Compound & Space group & System & Method & Remark & Dissolution energy of Re with elemental bulk Re and Si as reference states [eV] \\
\hline
Ti3SiC2 & P63/mmc, #194 & rhenium on the silicon site (Re(Si)) & RPBE on r2SCAN geometries & not checked against measurements & 1.60 \\